formula; system; theory; remark; result
amorphous InGaZnO4 (cooled at 3 K/ps); "O atom (bonded to 1 Ga and 3 Zn; 3.00 Å from the defect) at an O vacancy (charge +2; the missing O was bonded to 2 Ga and 1 Zn; nearest metals Ga at 1.9 Å, Ga at 2.0 Å, Zn at 2.7 Å, Zn at 2.8 Å and Zn at 3.2 Å)"; r2SCAN; "such values missed their lab check; a learned potential made the glass; the sign means little, as η is near 1"; "¹⁷O QCC (C_Q) 2.31 MHz; quadrupole asymmetry parameter η 0.94"
densified glassy SiO2; reaction Si-O + H2O → Si-OH + H-O of one molecule with one Si-O bond, at one 1.61 Å bond picked as typical, with the attacked Si bonded to 4 O, and the leaving O to 2 Si at an angle of 143° to the bond; transition-state theory on r²SCAN+rVV10; "not checked against measurements; the glass is a bond-switching model; other bonds change too; includes the molecule's move from another atom, where it may react more easily; no tunnelling or back reaction"; "log₁₀(k0/s⁻¹) at 25 °C, with the zero-point term absorbed into the prefactor k0 14.5; intrinsic rate constant at 400 °C with the molecule in place at the bond (log10 of the value in s⁻¹) 4.3; log₁₀(k0/s⁻¹) at 400 °C, with the zero-point term absorbed into the prefactor k0 13.6; intrinsic rate constant at 900 °C with the molecule in place at the bond (log10 of the value in s⁻¹) 8.0; log₁₀(k0/s⁻¹) at 900 °C, with the zero-point term absorbed into the prefactor k0 13.3"